At the PBEsol level, Hf4TaW3Si4 [I-42m] shows a density of states within about 0.4 eV of the Fermi level of 0.487 states/eV per atom and a highest zone-centre vibration of the computed cell of 375.5 cm⁻¹.